DFT results

With HSE06 hybrid DFT, we obtain for the (11-20) surface of HfZrC [P3m1] (8.2 Å film) a D(E) averaged from about 0.2 eV below to about 0.2 eV above E<sub>F</sub> of 0.588 states/eV per atom. Calculations on the (110) surface of Ta<sub>8</sub>Ir [I4/mmm, #139] (20.5 Å thick film) with r2SCAN meta-GGA yield a D(E) averaged from about 0.2 eV below to about 0.2 eV above E<sub>F</sub> of 0.918 states/eV per atom.